When Ga4V2O9 (P-3c1) is calculated with r2SCAN+U, the E_f is -2.26 eV atom⁻¹.

We ran DFT-r2SCAN on Ca4ZnO5 (I4/m) and found that its E_f is -2.84 eV atom⁻¹.